Computed values

Task: estimate the PBEsol on r2SCAN+rVV10 geometries result for a freestanding (001)-oriented monoclinic ZrO2 (P21/c) thin film with a thickness of 6 cation layers (2×1 cell, bare, doped with 1 Si for Zr per 54 Å² cell, dopants in the second cation layer) (remark: not checked against measurements).
Answer: solution energy (taking up α-cristobalite and giving off monoclinic ZrO2) 0.811 eV per Si and change on doping in the vacuum-level step (face near the dopants minus far face) -0.24 eV

Q: What does PBEsol on r2SCAN+rVV10 geometries give for a freestanding Hf0.5Zr0.5O2 membrane with (101) faces and 6 cation layers, derived from the tetragonal P42/nmc polymorph (indexed on a 3.6 × 3.6 × 5.2 Å cell, Hf and Zr in alternate planes, 1×2 cell, bare, doped with 1 Si for Hf per 90 Å² cell, dopants in the outermost cation layer at the face with the lower vacuum level before doping) (remark: not checked against measurements)?
A: The solution energy (taking up α-cristobalite and giving off monoclinic HfO2) is 0.510 eV per Si and the change on doping in the vacuum-level step (face with the higher vacuum level before doping minus face with the lower vacuum level before doping) is -0.29 eV.

Q: What does r2SCAN+rVV10 give for a free-standing (0001) film of 6 cation layers cut from hexagonal (P-3m1) La2O3 (indexed on a 3.9 × 3.9 × 6.1 Å cell, 2×2 cell, bare, doped with 1 Si for La and 1 N for O per 53 Å² cell, dopants in the middle layers) (remark: not checked against measurements)?
A: The solution energy (taking up α-cristobalite and NH3 and giving off hexagonal La2O3 and H2O) is 3.427 eV per Si and the magnitude of the change on doping in the vacuum-level step is 0.31 eV.